Calculated properties

monoclinic Sn₄S₂TeSe₅ in Pm / PBEsol+D3(BJ) (remark: doubtful: it includes the strain energy of another functional's geometry) / alloy formation enthalpy from the P2/m parent compounds Sn₂SSe₃ and Sn₂STe₃: 12.43 meV/atom